Computed values

compound; space group; theory; excess enthalpy over a mechanical mixture of Fm-3m YN and Fm-3m InN [meV/atom]
InN2Y; P4/mmm, #123; rev-vdW-DF2; 28.82